DFT results

With DFT (PBEsol), we obtain for Ca4SbSe2Cl in I4/mmm (on the lattice of Ca4AsSe2Cl) an elastic constant C33 of 102.7 GPa, an elastic constant C44 of 21.14 GPa, a Poisson's ratio (Hill average) of 0.257, a longitudinal speed of sound in a polycrystal of 4.975 km/s, a transverse speed of sound in a polycrystal of 2.846 km/s and an elastic Debye temperature of 320.7 K.
With hybrid DFT (HSE06), we obtain for hexagonal C2GaSnV4 in P-6m2, hexagonal an elastic constant C33 of 310.6 GPa, an elastic constant C44 of 139.6 GPa, a Poisson's ratio (Hill average) of 0.250, a longitudinal speed of sound in a polycrystal of 6.997 km/s, a transverse speed of sound in a polycrystal of 4.042 km/s and an elastic Debye temperature of 578.4 K.
Calculations on trigonal S6Se4Sn4Ta in P3m1, trigonal with rVV10 yield an elastic constant C33 of 36.65 GPa, an elastic constant C44 of 9.97 GPa and a Poisson's ratio (Hill average) of 0.268.
With PBEsol+D3(BJ), we obtain for rhombohedral COS in R3m, rhombohedral an elastic constant C33 of 33.52 GPa, an elastic constant C44 of 2.32 GPa and a Poisson's ratio (Hill average) of 0.264.
Calculations on tetragonal AgCu2Fe in I-4m2, tetragonal with DFT (PBEsol) yield an elastic constant C33 of 181.8 GPa, an elastic constant C44 of 80.94 GPa, a Poisson's ratio (Hill average) of 0.359, a longitudinal speed of sound in a polycrystal of 4.792 km/s, a transverse speed of sound in a polycrystal of 2.245 km/s and an elastic Debye temperature of 321.3 K.
With DFT (r2SCAN), we obtain for Sr2SnTe3 in P-3m1 (on the lattice of Ca2SnTe3) an elastic constant C33 of 78.17 GPa, an elastic constant C44 of 48.02 GPa, a Poisson's ratio (Hill average) of 0.289, a longitudinal speed of sound in a polycrystal of 4.019 km/s, a transverse speed of sound in a polycrystal of 2.188 km/s and an elastic Debye temperature of 227.1 K.
With DFT (r2SCAN), we obtain for tetragonal MgO6Sb2 in P-42_1m, tetragonal (at the lattice parameters of MgBi2O6) an elastic constant C33 of 202.0 GPa, an elastic constant C44 of 59.43 GPa, a Poisson's ratio (Hill average) of 0.179, a longitudinal speed of sound in a polycrystal of 5.749 km/s, a transverse speed of sound in a polycrystal of 3.593 km/s and an elastic Debye temperature of 499.8 K.
Calculations on tetragonal AlNi12P3 in P4/mmm, tetragonal with DFT (r2SCAN) yield an elastic constant C33 of 315.1 GPa, an elastic constant C44 of 102.8 GPa, a Poisson's ratio (Hill average) of 0.321, a longitudinal speed of sound in a polycrystal of 6.449 km/s, a transverse speed of sound in a polycrystal of 3.311 km/s and an elastic Debye temperature of 504.6 K.
With r²SCAN+D3(BJ), we obtain for ZrTe2 in P63mc an elastic constant C33 of 33.74 GPa, an elastic constant C44 of 8.04 GPa and a Poisson's ratio (Hill average) of 0.242.
With DFT (r2SCAN), we obtain for tetragonal Pd5TaZn4 in P4/mmm, tetragonal an elastic constant C33 of 202.3 GPa, an elastic constant C44 of 94.37 GPa, a Poisson's ratio (Hill average) of 0.327, a longitudinal speed of sound in a polycrystal of 4.803 km/s, a transverse speed of sound in a polycrystal of 2.436 km/s and an elastic Debye temperature of 334.5 K.
With DFT (PBEsol), we obtain for Ba2CaMoO6 in I4/m an elastic constant C33 of 233.9 GPa, an elastic constant C44 of 23.13 GPa, a Poisson's ratio (Hill average) of 0.338, a longitudinal speed of sound in a polycrystal of 5.582 km/s, a transverse speed of sound in a polycrystal of 2.765 km/s and an elastic Debye temperature of 379.3 K.
With vdW-DF-cx, we obtain for CdZn2S2Se in R3m an elastic constant C33 of 114.8 GPa, an elastic constant C44 of 17.45 GPa, a Poisson's ratio (Hill average) of 0.350, a longitudinal speed of sound in a polycrystal of 4.401 km/s, a transverse speed of sound in a polycrystal of 2.114 km/s and an elastic Debye temperature of 250.1 K.
With DFT (PBEsol), we obtain for tetragonal P2Ti2W in P4/mbm, tetragonal (at the lattice parameters of Ti2WB2) an elastic constant C33 of 548.9 GPa, an elastic constant C44 of 260.4 GPa, a Poisson's ratio (Hill average) of 0.293, a longitudinal speed of sound in a polycrystal of 8.501 km/s, a transverse speed of sound in a polycrystal of 4.602 km/s and an elastic Debye temperature of 681.9 K.
Calculations on tetragonal CaIn7Ir2 in I4/mmm, tetragonal with hybrid DFT (HSE06) yield an elastic constant C33 of 89.52 GPa, an elastic constant C44 of 33.42 GPa, a Poisson's ratio (Hill average) of 0.318, a longitudinal speed of sound in a polycrystal of 3.578 km/s, a transverse speed of sound in a polycrystal of 1.850 km/s and an elastic Debye temperature of 217.4 K.
Calculations on hexagonal ordered GaSb0.25P0.75 in P6_3mc, hexagonal with DFT (r2SCAN) yield an elastic constant C33 of 178.0 GPa, an elastic constant C44 of 40.56 GPa, a Poisson's ratio (Hill average) of 0.234, a Vickers hardness (empirical estimate) of 7.499 GPa, a longitudinal speed of sound in a polycrystal of 5.561 km/s and a transverse speed of sound in a polycrystal of 3.279 km/s.
Calculations on tetragonal MoO6Sc2 in I-42m, tetragonal with DFT (PBEsol) yield an elastic constant C33 of 256.9 GPa, an elastic constant C44 of 51.96 GPa, a Poisson's ratio (Hill average) of 0.344, a longitudinal speed of sound in a polycrystal of 7.289 km/s, a transverse speed of sound in a polycrystal of 3.554 km/s and an elastic Debye temperature of 519.0 K.